Computed values

Crystal	Space group	Method	Enthalpy of formation [eV atom⁻¹]
Be1 Cd6 Te7	No. 160	MACE-MPA-0 (machine-learned potential)	-0.42
Ag3 Cl1 I2	No. 44	SCAN+rVV10	-0.44